a free-standing (100) film of 6 cation layers cut from non-polar orthorhombic (Pbcn) ZrO2, indexed on a 5.0 × 5.6 × 5.2 Å cell, with 1 × (O replaced by 2 F) on each face per 29 Å² cell | one-shot HSE06 on r2SCAN+rVV10 orbitals and geometries (remark: not checked against measurements) | energy of the crystal that it was cut from relative to the bulk monoclinic (P21/c) phase: 108.6 meV per cation
SiO2 on InGaZnO4 (both amorphous, model 2), Si atom (bonded to 4 O at 1.59 to 1.68 Å; 2.3 Å from the defect's centre; 2.5 Å into the amorphous SiO2 from the interface) at interstitial H (charge +1; 2.8 Å into the amorphous SiO2 from the interface) in a stack | HSE06 ΔSCF (remark: atoms' shifts narrowly missed their lab check; one small model of the interface; the frozen core made Si's shifts 12% too large in test molecules) | core-level Si 2p binding-energy shift (relative to the mean line inside the amorphous SiO2 without the defect): 0.52 eV
WBr5 adsorbed on (112)-oriented, Si-terminated tetragonal WSi2 after prior adsorption of 6.4 Cl atoms/nm², surface cell area 1.24 nm² | rev-vdW-DF2 (remark: the layer has a lower arrangement that the search missed; may include a further rebuilding of the surface; a rough estimate, and no saddle) | energy to press the molecule through the layer, relative to the gas: 0.19 eV
a C dangling bond (backed by three Si) near the interface of SiO2 on 4H-SiC(1-100), 1.2 Å into the 4H-SiC from interface 2, total charge 0, reaction: C• + H2 → C-H + H | RPBE + transition-state theory with a kT/h prefactor (remark: one path at one site in one model; the same calculation in HSE06 missed its lab check) | log10 of the zero-point-corrected forward rate per second (at 125 °C): 0.3 | log10 of the zero-point-corrected forward rate per second (at 400 °C): 5.7 | log10 of the zero-point-corrected reverse rate per second (at 125 °C): 6.1 | log10 of the zero-point-corrected reverse rate per second (at 400 °C): 9.1
AlH2(CH3)* → AlH(CH3)* + H* on Al/Cu-terminated θ-CuAl2(101) | harmonic transition-state theory on rev-vdW-DF2 (remark: this method missed its lab check on barriers) | log10 of the forward rate constant in s⁻¹ (200 °C): 11.3 | log10 of the forward rate constant in s⁻¹ (300 °C): 11.6 | log10 of the forward rate constant in s⁻¹ (400 °C): 11.8 | log10 of the backward rate constant in s⁻¹ (300 °C, per site at unit coverages): 10.1 | log10 of the reaction probability per collision from the gas (300 °C): 0.0
amorphous Ga-Zn mixed oxide with a molar Ga-to-Zn ratio of 1:2, Zn atom (bonded to 4 O at 1.89 to 2.15 Å), quenched sample no. 7, free of defects | r2SCAN (remark: such values missed their lab check; a learned potential made the glass) | quadrupole coupling C_Q of ⁶⁷Zn: 27.1 MHz | field-gradient asymmetry η: 0.73
AsGa (F-43m), ordered alloy with Cd substituting for 1 of 8 Ga atoms, neutral Ga7CdAs8 supercell, space group F-43m, (111)[11-2] shear, all other stress components relaxed | r2SCAN | strain energy (at 42% shear strain): 241.8 meV/atom | strain energy (at 45.5% shear strain): 269.5 meV/atom
Si0.5Ge0.5(100)(2×1) with one Cl per dimer atom, etch step (*Si)GeCl3 + *Si-Cl → *Si-*Si + GeCl4(g), where the two that stay were already bonded before the step (GeCl4 leaving, with a neighbour's Cl; once the site has reacted with 2 Cl2), one Ge at the site coordinated before the step to Cl at 2.17, 2.17 and 2.17 Å and Si at 2.52 Å, 1.22 nm² simulation cell | RPBE//r2SCAN+rVV10 (remark: r2SCAN+rVV10 missed its lab check on barriers; a lower path may exist; includes the strain of a crowded layer; one random arrangement of the alloy) | activation barrier: -0.68 eV | reverse barrier (from the adsorbed products): 0.93 eV
homogeneous gas reaction in which MoF5 and BCl3 swap ligands to yield MoClF4 and BCl2F | ωB97X-D3(BJ) | Mo-Cl distance (new bond in the first product): 2.21 Å | Mo-Cl Mayer bond order (new bond in the first product): 1.17 | Hirshfeld charge on the Mo in the first product: 0.98 e | B-F distance (new bond in the second product): 1.32 Å | B-F Mayer bond order (new bond in the second product): 1.27 | Hirshfeld charge on the B in the second product: 0.25 e
reaction MoH2(NH3)Cp2* → MoH2Cp2* + NH3* on Mo/N-terminated β-Mo2N(001) | optB88-vdW//rev-vdW-DF2 (remark: the same calculation in rev-vdW-DF2 missed its lab check; an adsorbate's ring lies on the surface, and has nearly left its metal; the barrier may be far too high, as the path may not begin at the reactant's lowest pose) | activation barrier from the adsorbed reactant: 1.19 eV
In-Ga-Zn oxide (amorphous, 2:1:1 metal atomic ratio), O atom (bonded to 2 In, 1 Ga and 1 Zn; to 3 In without the defect; 2.45 Å from the defect) at interstitial H (charge -1; as H on metal; nearest metals In at 1.8 Å, In at 1.9 Å, Zn at 2.7 Å, Zn at 3.0 Å and In at 3.2 Å) | r2SCAN (remark: not checked against measurements; a learned potential made the glass; usually not the lowest form at this charge; without the cell's charged background, about 0.2 eV higher per unit of positive charge; with the core hole its sign may differ) | initial-state O 1s binding-energy shift (relative to its element's mean in the defect-free film): -0.30 eV | initial-state O 1s binding-energy shift (relative to the same atom without the defect): 0.30 eV
clean p(2×2)-reconstructed Ge(100) surface with asymmetric dimers, band of the C-C stretch of CH3 bonded to C (mixed with the N-C stretch of CH2 bonded to C and N; the 3rd highest in wavenumber of 3 such; one mode per cell) at the reacting site after the step Hf(NEtMe)4 → Hf(NEtMe)3* + NEtMe*, cell area 1.3 nm² | r2SCAN+rVV10 (remark: the product may have lower forms) | harmonic wavenumber: 882 cm-1 | harmonic wavenumber with D in place of H: 731 cm-1
NH2- and NH-covered beta-phase Si3N4(10-10) (4.5 and 4.5 per nm², respectively), Zn atom (bonded to 2 C, and to N of the surface) of intact adsorbed ZnEt2, surface concentration Γ = 0.76 nm⁻² | r2SCAN on r2SCAN+rVV10 geometries | Bader charge of Zn (ground state): 0.85 e | Bader charge of Zn (with the core hole, counting its charge): 1.40 e | adsorbate's gain of Bader electrons with the core hole (which overstates the charge transfer): 0.16
alpha-MoO3, Ar interstitial | HSE06 (remark: a lower state may be missing; the carriers may be the host's own; a less sure level; a charge may not be stable; the host's gap is unsure; this method missed its lab check) | transition level above valence band (0/-1): 3.17 eV | transition level below conduction band (0/-1): 0.35 eV
GaN (wurtzite), Zn content 8.33% and Ge content 8.33% of cation sites, fully relaxed, one Ga40Zn4Ge4N48 SQS, lowest unconstrained polarization switching pathway found for 48 f.u. | HSE06 on r2SCAN+rVV10 geometries | calculated band gap (at the transition state): 2.65 eV
amorphous In-Zn mixed oxide with a molar In-to-Zn ratio of 1:2, Zn atom (bonded to 4 O at 1.93 to 2.05 Å), quenched sample no. 4, free of defects | r2SCAN (remark: such values missed their lab check; a learned potential made the glass) | quadrupole coupling C_Q of ⁶⁷Zn: -20.3 MHz | field-gradient asymmetry η: 0.74
bond-switch-generated a-SiO2 of normal density, one Cl2 molecule, at one cell's bottleneck, in a ring of 8 Si and 8 O atoms, centred 2.34 Å from the nearest atom of the undisturbed glass, closest contact Cl to O 2.75 Å | r2SCAN on r2SCAN+rVV10 geometries (remark: not checked against measurements; the glass is a bond-switching model) | barrier to permeation (highest point of the easiest path through the glass, relative to the free gas): 1.05 eV | barrier to diffusion (highest point of the easiest path through the glass, relative to the lowest site): 1.12 eV
reaction Ni(CH2CHCH2)(Cp)* + H* → Ni(Cp)* + CH3CHCH2* on Si-terminated NiSi2(111) precovered with 5.2 H per nm², surface cell area 1.15 nm² | harmonic transition-state theory on r2SCAN+rVV10//rev-vdW-DF2 (remark: the same calculation in rev-vdW-DF2 missed its lab check on clean surfaces' barriers; the barrier may be too high, as the path starts above the reactants' lowest state; a lower path, on which other bonds change too, may exist; the path may rise further; only an estimate, as no saddle converged; may be too fast, as any rise to the separated fragments isn't counted) | log10 of the forward rate constant in s⁻¹ (200 °C, per site at unit coverages): -7.8 | log10 of the forward rate constant in s⁻¹ (300 °C, per site at unit coverages): -4.1 | log10 of the forward rate constant in s⁻¹ (400 °C, per site at unit coverages): -1.5
wurtzite AlN (P63mc), C on N's site next to Ti on Al's site, charge +1, spin 1/2, about C3v symmetry, nucleus: Ti with 3 N at 1.92 Å and 1 C at 1.97 Å, part of the defect, 1.97 Å from the atom with the most spin | HSE06 (remark: transition-metal guests' couplings missed their lab check; much of the isotropic part may be the PAW potential's error; the orbital term is left out, and may be large) | principal ⁴⁷Ti hyperfine value (smallest in size): -88.0 MHz | principal ⁴⁷Ti hyperfine value (middle in size): -88.0 MHz | principal ⁴⁷Ti hyperfine value (largest in size): -112 MHz | core-polarization part of the isotropic ⁴⁷Ti hyperfine coupling: 9.06 MHz
amorphous Ga2O3, Ga atom (neighbours O at 1.83, 1.86 and 1.87 Å; H at 1.63 Å; nearest metal Ga at 3.09 Å; 1.63 Å from the defect) at interstitial H (charge -1; as H on metal; nearest metals Ga at 1.6 Å, Ga at 1.8 Å, Ga at 3.3 Å, Ga at 3.3 Å and Ga at 3.4 Å) | HSE06 ΔSCF on r2SCAN geometries (remark: not checked against measurements; a learned potential made the glass; usually not the lowest form at this charge; without the cell's charged background, about 0.2 eV higher per unit of positive charge) | core-level Ga 2p binding-energy shift (relative to its element's mean in the defect-free film): 0.00 eV
(10-10) surface of fluorinated wurtzite-type ZnO, 11.9 F atoms/nm², ligand transfer F* + Zn(acac)2 → acac* + ZnF(acac), which hands acac to a top Zn atom (originally bonded to 4 F and 1 O), 1.34 nm² surface cell | HSE06-D3(BJ)//r2SCAN+rVV10 (remark: not checked against measurements; the surface is metastable, as it has a lower form) | energy of the most strongly bound state found (relative to the separated reactants): -1.88 eV | reaction energy (from the most strongly bound state found to the separated products): 2.02 eV
GaSb, H interstitial, charge state -1 | r2SCAN | on-site force constant of H (softest direction): 1.6 eV/Å² | on-site force constant of H (intermediate direction): 1.6 eV/Å² | on-site force constant of H (stiffest direction): 10.2 eV/Å²
monoclinic As2Se3 (P21/c), Ir substituting for As, at the 4e position coordinated by 3 Se atoms, mean bond length 2.43 Å, optimal growth conditions for incorporation, with Ir and As chemical potentials of -1.54 and -0.34 eV referenced to the pure elements | r2SCAN+rVV10 with HSE06 band edges + a polaron self-interaction correction (remark: a lower state may be missing; not checked against measurements) | formation energy with Fermi level at valence band top (charge +1): 2.23 eV
perovskite BaTiO3 with 1 In for Ti and 1 Nb for Ti in 8 formula units, lowest arrangement found, stress-free, space group Cm, pseudocubic axes a ≤ b ≤ c, single domain at 0 K and fixed strain | r2SCAN+rVV10 with PBEsol's Born charges and ε∞ (remark: this method missed its lab check; the cell is polar, so this may be a frozen ferroelectric's response) | mean static permittivity: 51.4 | static permittivity along a: 63.2 | static permittivity along b: 63.2 | static permittivity along c: 27.7